Simulation summary

* monoclinic HfO2 (P21/c), C on O's site next to interstitial Cu: r2SCAN (remark: C_O–Cu_i(+5) may not be converged; a level of C_O–Cu_i may be missing) metastable transition level above valence band (+6/+5) 0.34 eV